## ordered In0.8Al0.2P0.4Sb0.6 [P1, #1], neutral Sb vacancy defect (VSb) (site 3 of 3), 30-atom cell, from the pure elements
rev-vdW-DF2 results
remark: doubtful: it includes the strain energy of another functional's geometry
E_f: 1.49 eV

## Pd5SnSe2, substitutional Mn impurity at the Pd site (MnPd) (10-fold site) in a sheet, 1 in 20
r2SCAN results
substitution energy: -0.48 eV

## Ta5WRu6 [Immm]
PBEsol results
mean atomic volume: 15.3 Å^3/atom

## chromium silicon telluride [R-3, #148]
r2SCAN+D3(BJ) results
a: 6.795 Å
lattice constant c: 20.78 Å
ρ_calc: 5.551 g/cc
mean distance to the closest neighbouring atom: 2.520 Å
average interlayer spacing: 6.926 Å
measured: a = 6.747 Å (hexagonal), density = 5.621 g/cm³ (hexagonal, calculated from X-ray cell)

## ordered SbScSe1.5Te1.5 [Cm, #8]
r2SCAN+D3(BJ) results
a: 7.006 Å
cell parameter along the b axis: 4.057 Å
lattice constant c: 19.79 Å
ρ_calc: 5.669 g/cc
mean distance to the closest neighbouring atom: 2.831 Å
mean separation ⟨d⟩ between scandium and its 6 closest neighbors: 2.795 Å

## sinoite (disilicon dinitride oxide), substitutional W impurity at the Si site (WSi), 1 in 24
vdW-DF2 results
total spin moment per cell: 2 μB
largest single-site spin moment (m_max): 1.384 μB

## RuPd2NiGe2 [P42/nmc], (100) surface, 5.5 Å film
r2SCAN results
WF: 4.64 eV

## La5YP2As4 [C2/m, #12]
PET-OMat-S (machine-learned potential) results
shear sound speed (polycrystalline): 2.626 km/s
θD from elastic constants: 285.4 K

## Cs2PbO2 [P-1, #2]
HSE06 results
calculated Eg^dir: 2.685 eV

## WAu4 [I4/m, #87]
EAM (force field) results
isotropic shear modulus μ (Hill approximation): 28.40 GPa
Hill-averaged Young's modulus: 80.44 GPa
C11: 190.9 GPa
C12: 142.9 GPa
C13: 148.9 GPa
C33: 178.9 GPa

## rhombohedral lithium niobate [R3c, #161], substitutional Fe impurity at the Li site (FeLi), 1 in 8
r2SCAN+rVV10 results
total spin moment per cell: 3 μB
largest single-site spin moment (m_max): 3.523 μB

## In3Ga3AsP5 [Pm, #6]
GFN1-xTB (tight binding) results
mean atomic volume: 25.5 Å^3/atom

## Au3AgSn2(100) surface [Cmcm, #63], 12.0 Å film
r2SCAN results
remark: doubtful: the cells may differ in a second way, such as a distortion that only some of them made, so their differences needn't come from the stated change
surface energy σ: 0.58 J m-2

## ordered Hf0.5Ti0.5MoN2(010) surface [C2/m, #12], 5.8 Å film
LDA results
WF: 3.15 eV

## CaMgSb(100) surface [I4/mmm, #139], 8.8 Å film
HISS results
remark: doubtful: the gap is so narrow that the bands may be crossed or inverted
calculated Eg^dir: 0.563 eV

## ordered InP0.8As0.2(100) surface [I-4, #82], 18.7 Å film
r2SCAN results
ionisation energy: 4.73 eV

## Pd2Cu(110) surface [I4/mmm, #139], 9.6 Å film
HSE06 results
remark: doubtful: it includes the strain energy of another functional's geometry
surface energy σ: 1.57 J m-2

## ZrPd7As2(100) surface [I4/mmm, #139], 4.0 Å film
PBEsol results
surface energy σ: 1.48 J m-2

## Mn3Fe5 [R-3m], Cu substituting for Fe (site 3 of 3), 20% Cu
vdW-DF results
density of electronic states g(E) within roughly 0.4 eV on either side of the Fermi level: 1.337 states/eV per atom
spin polarisation of the electronic states near the Fermi level: 3.14 %
total spin moment per cell: 4.865 μB
largest single-site spin moment (m_max): 1.675 μB

## CoZnSb [F-43m, #216], substitutional Pb impurity at the Sb site (PbSb), 1 in 8
LAK results
remark: doubtful: it includes the strain energy of another functional's geometry
substitution energy: 1.29 eV

## SrCa2Te3 [Immm]
HSE06 results
mean atomic volume: 34.1 Å^3/atom

## HfZr2NbN4 [P2/m, #10]
PBEsol+DMFT results
maximum PM-phase persistent d-shell moment: 0.169 μB
maximum short-time (τ = 0) d-shell moment: 1.618 μB

## lithium gallate [I-42d, #122]
PBEsol results
enthalpy of formation: -2.06 eV per atom

## vacancy-ordered double perovskite cesium hafnium bromide
rMS-RPBEl results
remark: doubtful: it includes the strain energy of another functional's geometry
enthalpy of formation: -1.69 eV per atom
measured: formation enthalpy = -1793 kJ/mol (298 K)

## Cu2HgGeS2Se2 [P1]
r2SCAN results
a: 5.643 Å
cell parameter along the b axis: 5.659 Å
lattice constant c: 6.680 Å
ρ_calc: 6.006 g/cc
mean distance to the closest neighbouring atom: 2.342 Å
mean separation ⟨d⟩ between germanium and its 4 closest neighbors: 2.331 Å

## Ti5In2Bi(100) surface [I4/mmm, #139], 8.4 Å film
vdW-DF3-opt2 results
density of electronic states g(E) within roughly 0.2 eV on either side of the Fermi level: 1.169 states/eV per atom

## CuHg2GaSe4 [I-42m, #121], neutral Cu-on-Ga antisite (CuGa), 32-atom cell, from the pure elements
PET-OMat-S+D3(BJ) (machine-learned potential) results
E_f: 1.52 eV

## NiCu3Al [R3m], (11-20) surface, 5.2 Å film
PBEsol+DMFT results
calculated electronic band gap: 0.00 eV

## Sc4SbTe3S [Cm, #8]
PBEsol results
density of electronic states g(E) within roughly 0.4 eV on either side of the Fermi level: 0.320 states/eV per atom
ΔH_mix relative to Sc4SbTe4 (C2/m) and Sc4SbS4 (C2/m): 14.19 meV per atom

## Sc5Co4Ga [P4/mmm], (110) surface, 6.6 Å film
r2SCAN results
magnetization M: 0.26 μB/atom

## CoTi2S4 [C2/m], (001) surface, 15.3 Å film
PBEsol results
surface energy σ: 1.73 J m-2

## W2IrRh(100) surface [I4/mmm, #139], 3.9 Å film
PBEsol results
density of electronic states g(E) within roughly 0.2 eV on either side of the Fermi level: 0.945 states/eV per atom